DFT results

- clean (100) surface of germanium with p(2×2) ordering of buckled dimers, F atom (bonded to Ge of the surface; one of 3 alike) of reacted ClF3 (split into Cl (on Ge) and 3 × F (on Ge)), at a coverage of 0.78/nm²: r2SCAN+rVV10 (remark: other products may be lower) F–Ge bond length to the surface 1.75 Å, vertical distance above the highest heavy atom of the adsorbate-free surface 1.2 Å